Calculated properties

Crystal & Symmetry & Theory & Enthalpy of formation [eV/atom] \\
\hline
InTlF6 & R-3 & r2SCAN+rVV10 & -2.41 \\
boron monosulfide & R-3m & r2SCAN+rVV10 & -0.48 \\